DFT results

We ran EAM (force field) on TiAu4 (Pnma) (+1.5% biaxial strain in (001), no Poisson relaxation) and found that its strain energy is 7.578 meV per atom and its average of the two in-plane principal stresses (tension taken as positive) is 4.469 GPa.
When HfAuAg (I4mm) is calculated with HSE06, the formation energy is -0.3 eV/atom.
When Sb2Al2NAs3 (P-4m2) is calculated with HSE06, the N(E) within ~0.2 eV of EF is 0.326 states/eV per atom.
We ran HSE06 on Pb2Hf2ZrO8 (C2/m) (under 15 GPa) and found that its calculated lowest direct band-gap energy E_dir is 4.354 eV and its median optical transition energy E_med is 8.826 eV.
We ran GFN1-xTB (tight binding) on B6NP5 (Pmm2) (+1.5% equibiaxial strain in (001)) and found that its calculated band gap Eg is 1.6 eV.
When alpha-cristobalite germanium dioxide (P41212) (shear strain of +1.2% between the [100] and [001] directions) is calculated with PET-OMAD-S (machine-learned potential), the strain energy is 0.289 meV per atom and the tangential stress is 0.522 GPa.
When Heusler TiRu2Ga is calculated with GGA-PBEsol, the V/N is 14 Å³/atom.
When PtAl4Ge (P4/mmm) is calculated with HSE06, the calculated band gap Eg is 0.0 eV.
We ran GGA-PBEsol on MgMnCoPt (P-43m) and found that its D_calc is 10.46 g/cm^3, its mean nearest-neighbor separation is 2.517 Å and its length of lattice vector a is 5.960 Å.
We ran r²SCAN+D3(BJ) on C4F12O5Sb2 (C2/c) (under 4 GPa) and found that its longest C–neighbour distance in the first coordination sphere is 1.339 Å and its volume strain εV is -17.50 %.
We ran SevenNet-l3i5 (machine-learned potential) on Ag2MnI6 (Fm-3m) and found that its lowest zone-centre optic mode frequency (negative when imaginary) is -79.39 cm-1.
We ran r²SCAN on V2Al (Cmcm) and found that its N(E) within ~0.2 eV of EF is 0.812 states/eV per atom, its shear modulus (VRH average) is 70.60 GPa, its Hill-averaged Young's modulus is 185.6 GPa, its E − E(I4/mmm) is 27.35 meV per atom, its Hill-averaged Poisson ratio is 0.314 and its polycrystalline P-wave velocity is 7.110 km s⁻¹.
We ran HSE12 on La4HF3Cl8 (Imm2) (at 1 GPa) and found that its calculated band gap Eg is 5.9 eV.
We ran HSE06 on UCo4Sn (F-43m) (+1% uniaxial strain parallel to [111]) and found that its N(E) within ~0.2 eV of EF is 0.534 states/eV per atom, its strain energy is 0.966 meV per atom and its uniaxial normal stress (compression negative) is 2.263 GPa.
We ran GGA-PBEsol on Mg4SSe2Te (Pmm2) (under 2 GPa) and found that its CBM effective mass is 0.21 m_e.
We ran GGA-PBEsol on Mn3B7O13Br (F-43c) (parallel spins) and found that its net spin moment is 0.6 μB per atom.